DFT results

| Formula | System | Theory | Length of the shortest adsorbate-to-surface I-W bond [angstrom] | Largest change in I-C bond length on adsorption [angstrom] | Largest change in C–C bond distance upon adsorption [angstrom] | Largest change in C-H bond length on adsorption [angstrom] |
|---|---|---|---|---|---|---|
| EtI adsorbed on W(110), with half a layer of O in threefold hollows (2×1) | coverage 0.88 per nm², intact | r²SCAN+rVV10 | 2.91 | 0.067 | -0.009 | 0.005 |